We ran PET-OMat-S+D3(BJ) (machine-learned potential) on a neutral N vacancy (site 3 of 8) in GeSi5N8 (space group Pm) (28-atom cell, from the pure elements) and found that its defect formation enthalpy ΔHf is 3.31 eV.